Calculated properties

[RPBE//rev-vdW-DF2] reaction Ru(cyclo[C(CH(CH2)(CH3))CHCHC(CH3)CHCH])(chd)* → Ru(chd)* + cyclo[C(CH(CH2)(CH3))CHCHC(CH3)CHCH]* on Ru(10-15), chd: 1,3-cyclohexadiene (remark: this method puts whole depositions too far uphill): ΔrE for separately adsorbed species = -1.58 eV
[RPBE//rev-vdW-DF2] breakdown of MoO(OH)I2 already adsorbed on molybdenum (111) into MoOI2* and OH* (remark: this method puts whole depositions too far uphill; a bond is so stretched that an adsorbate may be little more than its pieces): ΔrE for separately adsorbed species = 0.06 eV